Simulation summary

the reaction Ru(PhEt)(chd)* → Ru(chd)* + PhEt* on Ru(0001) precovered with 7.5 O per nm², 1.59 nm² cell, PhEt: ethylbenzene, chd: 1,3-cyclohexadiene; rev-vdW-DF2 (remark: this method missed its lab check on clean surfaces' barriers; any barrier to entering the layer is left out); E_TS relative to the gas-phase reactant: 0.12 eV
RhH(PF₃)₄* dissociation into RhH(PF₃)₃* and PF₃* on H-precovered Rh(111) (7.6 H/nm²), slab area 1.57 × 10⁻¹⁴ cm² per cell; RPBE//rev-vdW-DF2; E_TS relative to the gas-phase reactant: 1.19 eV